Crystal  System  Method  Remark  Areal density of contacts from the film's Zr to the electrode's O [per nm²]  Shortest length of contacts from the film's Zr to the electrode's O [Å]  Mean length of contacts from the film's Zr to the electrode's O [Å]  Areal density of contacts from the film's Zr to the electrode's Ru [per nm²]  Shortest length of contacts from the film's Zr to the electrode's Ru [Å]  Mean length of contacts from the film's Zr to the electrode's Ru [Å]
a shorted capacitor of polar (Pca21) Hf0.5Zr0.5O2 (001) between O-ended RuO2(100) electrodes  4 cation planes thick, ordered alloy, rutile RuO2 strained to fit the film, abrupt single-domain model, polarization counted from cubic fluorite, polarity named as it started, at the interface that the polarization points away from  r²SCAN+rVV10  not checked against measurements; the film distorted out of its phase; the film reconstructed here  5.0  2.11  2.28  8.8  2.90  3.41